First-principles data

Formula; Space group; Case; Method; Theoretical density [g/cm3]; Mean nearest-neighbour distance [angstrom]
Ni3Au4; I4/mmm; spins alternating (110) planes; GGA-PBEsol; 16.18; 2.552